Crystal, Symmetry, Functional, Remark, Formation energy [eV/atom], measured
LaTaN2O, P21/m, r2SCAN+D3(BJ)-ATM, -, -2.17, -
La-Ag-Zn compound LaAg5Zn7, C2, SG4, doubtful: it includes the strain energy of another functional's geometry, -0.11, -
LaNiCuGa, R3m, MS-B86bl, doubtful: it includes the strain energy of another functional's geometry, -0.44, -
Zr4SO3H4Br4, R3m, LDA, doubtful: it includes the strain energy of another functional's geometry, -1.99, -
Au-Al compound AuAl, P4/nmm, rMS-RPBEl, doubtful: it includes the strain energy of another functional's geometry, -0.47, "AuAl (phase not stated): formation enthalpy = -77.4 kJ/mol, or -0.401 eV/atom (assumed ordered)"
ordered Sr0.5Ca0.5TiO3, I-42m, GGA-PBEsol, -, -3.27, -
sphalerite ZnTe, -, vdW-DF3-opt1, -, -0.43, formation enthalpy = -28.1 kcal/mol (298 K)
cadmium mercury telluride (Cd2HgTe3), Imm2, MS-PBEl, doubtful: it includes the strain energy of another functional's geometry, -0.37, -